Compound; Case; Theory; Remark; E_mix (reference: CrCl3 and VCl3 sheets of the same type) [meV per atom]
VCrCl6; 2D slab; SevenNet-l3i5 (machine-learned potential); doubtful: the cell and its end members may not have kept one structure; 2.486